Computed values

r2SCAN-D4//ωB97X-D3(BJ) run on ZrI(g) + e⁻ → Zr(g) + I⁻(g) (remark: not checked against measurements; a ground state's spin is unsure; an atom's spin-orbit lowering may be too small) finished: 0 K thermochemical limit for the reaction = 0.66 eV
CCSD(T)//ωB97X-D3(BJ) run on gas-phase dissociative electron attachment e⁻ + ZrCpH3 → ZrCpH2⁻ + H (remark: not checked against measurements) finished: 0 K thermochemical limit for the reaction = 2.42 eV